Computed values

According to DFT-r2SCAN, CuGeAsTe (R3m) has a lowest optical phonon at the zone centre (negative if imaginary) of 49.31 cm⁻¹.

At the HSE06+D3(BJ) level, cinnabar (mercury sulfide) (+1.6% biaxial strain in (11$\bar{2}$0), no Poisson relaxation) shows a lowest optical phonon at the zone centre (negative if imaginary) of 32.27 cm⁻¹.

According to DFT-r2SCAN, trigonal NaInSe$_{2}$ (P$\bar{3}$m1, trigonal) ((0001) biaxial strain, ε = -1%) has a lowest optical phonon at the zone centre (negative if imaginary) of 103.4 cm⁻¹, a mean electronic relative permittivity of 6.509 and a long-wavelength refractive index (mean over directions) of 2.551.

At the DFT-r2SCAN level, tetragonal Ag$_{2}$Cu$_{2}$TiTe$_{4}$ (I$\bar{4}$2m, tetragonal) shows a lowest optical phonon at the zone centre (negative if imaginary) of 45.12 cm⁻¹.

According to SevenNet-0 (machine-learned potential), monoclinic FePtNi$_{10}$ (C2/m, monoclinic) (uniaxial strain ∥ [010]: -2.4%) has a lowest optical phonon at the zone centre (negative if imaginary) of 86.89 cm⁻¹.

According to DFT-PBEsol, PbZn4S4Te (R3m) (on the lattice of CdZn4S4Te) has a lowest optical phonon at the zone centre (negative if imaginary) of -35.75 cm⁻¹.

According to rev-vdW-DF2, monoclinic P$_{2}$Se (P2$_{1}$/m, monoclinic) has a lowest optical phonon at the zone centre (negative if imaginary) of 72.14 cm⁻¹.

According to DFT-r2SCAN, CsRb2BiF6 (R3) (-1% biaxial strain in the (0001) plane) has a lowest optical phonon at the zone centre (negative if imaginary) of 61.97 cm⁻¹, a mean electronic relative permittivity of 2.177, a long-wavelength refractive index (mean over directions) of 1.476 and a birefringence (extraordinary less ordinary index) of -0.015.

At the r²SCAN+rVV10 level, tetragonal TlCuS (P4/nmm, tetragonal) (remark: doubtful) shows a lowest optical phonon at the zone centre (negative if imaginary) of 34.05 cm⁻¹.

According to DFT-r2SCAN, tetragonal TiSi$_{3}$C$_{4}$ (P$\bar{4}$m2, tetragonal) has a lowest optical phonon at the zone centre (negative if imaginary) of 188.7 cm⁻¹, a mean electronic relative permittivity of 8.864 and a long-wavelength refractive index (mean over directions) of 2.977.

At the HSE12s level, MgLaCu2 (Fm-3m) (+1.2% biaxial strain in the (111) plane) shows a lowest optical phonon at the zone centre (negative if imaginary) of 61.74 cm⁻¹.

At the SG4 level, trigonal HgCd$_{3}$S$_{2}$Te$_{2}$ (P3m1, trigonal) shows a lowest optical phonon at the zone centre (negative if imaginary) of 17.61 cm⁻¹.

According to PET-OMAD-S (machine-learned potential), tetragonal Rb$_{2}$MgSnSe$_{4}$ (I$\bar{4}$, tetragonal) has a lowest optical phonon at the zone centre (negative if imaginary) of 33.32 cm⁻¹.

According to SevenNet-0 (machine-learned potential), L21 Co$_{2}$FeAl (-3% biaxial strain in (001), no Poisson relaxation) has a lowest optical phonon at the zone centre (negative if imaginary) of 186.7 cm⁻¹.

At the DFT-r2SCAN level, CdHgS2 (R3m) shows a lowest optical phonon at the zone centre (negative if imaginary) of 28.85 cm⁻¹ and a lattice thermal conductivity across the c axis at 300 K of 1.864 W/(m K).

According to PET-MAD-S 1.6 (machine-learned potential), SiC (Imm2) (at 8 GPa) has a lowest optical phonon at the zone centre (negative if imaginary) of 335.4 cm⁻¹.

According to DFT-PBEsol, rhombohedral Sc$_{2}$InAlN$_{4}$ (R$\bar{3}$m, rhombohedral) has a lowest optical phonon at the zone centre (negative if imaginary) of 119.0 cm⁻¹, a mean electronic relative permittivity of 8.518, a mean lattice thermal conductivity at 300 K of 9.259 W/(m K), a lattice thermal conductivity across the c axis at 300 K of 10.84 W/(m K), a lattice thermal conductivity along the c axis at 300 K of 6.096 W/(m K) and a mean lattice thermal conductivity at 300 K with a single isotope of each element of 9.266 W/(m K).

At the DFT-PBEsol level, cubic Rb$_{2}$AgAlBr$_{6}$ (Fm$\bar{3}$m, cubic) shows a lowest optical phonon at the zone centre (negative if imaginary) of -29.33 cm⁻¹ and a birefringence (extraordinary less ordinary index) of 0.000.

At the SevenNet-0 (machine-learned potential) level, monoclinic Sc$_{2}$ZrPdPt$_{2}$ (C2/c, monoclinic) (+2% biaxial strain in (001), no Poisson relaxation) shows a lowest optical phonon at the zone centre (negative if imaginary) of -40.32 cm⁻¹.

At the DFT-HSE06 level, greenockite (cadmium sulfide) shows a lowest optical phonon at the zone centre (negative if imaginary) of 45.75 cm⁻¹.

According to DFT-PBEsol, rhombohedral Sr$_{2}$BiSbO$_{6}$ (R$\bar{3}$, rhombohedral) has a lowest optical phonon at the zone centre (negative if imaginary) of 75.74 cm⁻¹, a mean electronic relative permittivity of 5.133, a long-wavelength refractive index (mean over directions) of 2.266 and a birefringence (extraordinary less ordinary index) of -0.101.

At the DFT-PBEsol level, orthorhombic Al$_{5}$Ge (Cmmm, orthorhombic) shows a lowest optical phonon at the zone centre (negative if imaginary) of 68.96 cm⁻¹.

According to PET-OMat-S+D3(BJ) (machine-learned potential), B7NSb6 (R3) has a lowest optical phonon at the zone centre (negative if imaginary) of 127.3 cm⁻¹.

At the DFT-r2SCAN level, K2CdSiO4 (I-4) shows a lowest optical phonon at the zone centre (negative if imaginary) of 58.47 cm⁻¹, a mean electronic relative permittivity of 2.816, a long-wavelength refractive index (mean over directions) of 1.678 and a birefringence (extraordinary less ordinary index) of -0.031.

At the rVV10 level, trigonal ZrSn$_{2}$S$_{3}$Se$_{3}$ (P3m1, trigonal) ((0001) biaxial strain, ε = +0.5%) shows a lowest optical phonon at the zone centre (negative if imaginary) of 20.20 cm⁻¹.

At the DFT-PBEsol level, orthorhombic La$_{2}$Al$_{2}$O$_{2}$Se$_{3}$S (Pmc2$_{1}$, orthorhombic) shows a lowest optical phonon at the zone centre (negative if imaginary) of 65.41 cm⁻¹, a mean electronic relative permittivity of 7.743 and a long-wavelength refractive index (mean over directions) of 2.783.

At the DFT-r2SCAN level, tetragonal CaNiBN (P4/nmm, tetragonal) shows a lowest optical phonon at the zone centre (negative if imaginary) of 143.9 cm⁻¹.

At the DFT-PBEsol level, cubic MgInGa$_{4}$S$_{8}$ (F$\bar{4}$3m, cubic) (uniaxial strain ∥ [111]: -2%) shows a lowest optical phonon at the zone centre (negative if imaginary) of 64.42 cm⁻¹.

At the DFT-PBEsol level, tetragonal zircon bismuth vanadate ((001) biaxial strain, ε = +1.5%) shows a lowest optical phonon at the zone centre (negative if imaginary) of 69.54 cm⁻¹.

According to SevenNet-l3i5 (machine-learned potential), CsRb2K2H5 (C2/m) has a lowest optical phonon at the zone centre (negative if imaginary) of 45.63 cm⁻¹.

At the PET-OMat-S (machine-learned potential) level, tetragonal Al$_{5}$P$_{2}$As$_{2}$Sb (I$\bar{4}$m2, tetragonal) shows a lowest optical phonon at the zone centre (negative if imaginary) of 60.63 cm⁻¹, a mean lattice thermal conductivity at 300 K of 27.11 W/(m K), a lattice thermal conductivity across the c axis at 300 K of 33.02 W/(m K) and a mean lattice thermal conductivity at 300 K with a single isotope of each element of 27.32 W/(m K).

At the DFT-PBEsol level, tetragonal Ca$_{2}$OTe (P4/nmm, tetragonal) shows a lowest optical phonon at the zone centre (negative if imaginary) of 58.67 cm⁻¹, a mean electronic relative permittivity of 5.833, a mean lattice thermal conductivity at 300 K of 5.288 W/(m K), a lattice thermal conductivity across the c axis at 300 K of 5.814 W/(m K), a lattice thermal conductivity along the c axis at 300 K of 4.236 W/(m K) and a mean lattice thermal conductivity at 300 K with a single isotope of each element of 5.375 W/(m K).